Calculations on oxygen atom transfer from the adsorbed CH(O)CHCHCHCH ring to the Ru(0001) surface to leave adsorbed Cp with rev-vdW-DF2 (remark: this method missed its lab check) yield an activation energy (Ea) relative to the adsorbed reactant state of 0.23 eV.

Calculations on the dissociation of adsorbed CHCHCO into adsorbed CHCHC and O on Rh(211) with RPBE//rev-vdW-DF2 yield an activation energy (Ea) relative to the adsorbed reactant state of 1.10 eV.

With r2SCAN+rVV10//rev-vdW-DF2, we obtain for *MoF5 → *MoF4 + *F on Mo3Si(110) (Si-terminated) (remark: the same calculation in rev-vdW-DF2 missed its lab check; further bonds break past the saddle) an activation energy (Ea) relative to the adsorbed reactant state of 0.23 eV and a transition-state energy relative to the gas-phase reactant of -2.90 eV.

Calculations on CHCHCHC(a) → CHCHC(a) + CH(a), CoSi(100), Co/Si termination with r2SCAN+rVV10//rev-vdW-DF2 (remark: the same calculation in rev-vdW-DF2 missed its lab check; the slab's lower magnetic state isn't used) yield an activation energy (Ea) relative to the adsorbed reactant state of 1.53 eV.